Simulation summary

formula  system  functional  remark  lower limit of the base-10 logarithm of the rate of uptake on oxidised Mo relative to that on SiO2 at 250 °C  lower limit of the base-10 logarithm of the rate of uptake on oxidised Mo relative to that on SiO2 at 350 °C  upper limit of log10 of the uptake rate on oxidised Mo over that on SiO2 at 250 °C  upper limit of log10 of the uptake rate on oxidised Mo over that on SiO2 at 350 °C
non-crystalline MoO3 bearing 4.1 surface OH per nm² as a stand-in for the native oxide of Mo metal in comparison with non-crystalline SiO2 bearing 4.1 surface OH per nm²  initial uptake of tricarbonyl(trimethylenemethane)ruthenium after the inhibitor trimethoxy(propyl)silane (100 Pa; a layer with a one-molecule gap in each cell wherever it stays), P_prec = 10 Pa  transition-state theory on r2SCAN+rVV10 (no better than guessing on published processes)  this method missed its lab check on sticking probabilities; first steps on ideal surfaces, not a film's selectivity; one patch of a glass that a learned potential made; the limits are for a further step that takes 1 s or no time; the reference surface relaxed to a lower form; the slab has a lower form; this approach missed its lab check on selectivity; uptake on oxidised Mo is rough  1.4  -0.6  2.9  5.3